Calculated properties

Q: What does B2GP-PLYP-D3(BJ)//ωB97X-D3(BJ) give for formation of a rearranged MoHCl⁺ ion via e⁻ + Mo(O)HCl → MoHCl⁺ + O + 2e⁻ in the gas phase (remark: not checked against measurements)?
A: The reaction threshold energy from thermochemistry at 0 K is 14.96 eV.

Q: What does LAK on r2SCAN geometries give for a Ga atom (neighbours O at 1.84, 1.84 and 1.84 Å; H at 1.65 Å; nearest metal Zn at 3.09 Å; 1.65 Å from the defect) at an O vacancy holding one H (charge -1; as H on metal; the missing O was bonded to 2 Ga and 1 Zn; nearest metals Ga at 1.8 Å, Zn at 1.9 Å, Ga at 2.7 Å, Ga at 3.1 Å and Ga at 3.4 Å) in amorphous indium gallium zinc oxide with an atomic ratio of In:Ga:Zn = 1:1:4 (remark: such values missed their lab check; a learned potential made the glass; it may ionize in a larger cell; metals trap two of the electrons, and in HSE06 such forms are almost never as stable as charge +1)?
A: The NQCC C_Q for Ga-71 is 13.1 MHz and the asymmetry parameter η of the electric field gradient tensor is 0.84.